Simulation summary

gaseous SiF2(OH)2 / ωB97X-D3(BJ) / dipole moment 2.41 D
gaseous MnCp(CO)2(CNMe), name: dicarbonyl(cyclopentadienyl)(methyl isocyanide)manganese / ωB97M-V without VV10//ωB97X-D3(BJ) / dipole moment 4.61 D
gaseous Sr(C12H26O6)(hfac)2 (C12H26O6 has SMILES COCCOCCOCCOCCOCCOC), from the crystal with space group C2/c, 4 formula units per primitive cell, hypothetical packing copied from the Ba analogue / rev-vdW-DF2 / dipole moment 0.52 D / mean Sr-O bond length 2.689 Å
gaseous Cr(CO)4(NMe3), name: tetracarbonyl(trimethylamine)chromium / ωB97M-V without VV10//ωB97X-D3(BJ) / dipole moment 7.29 D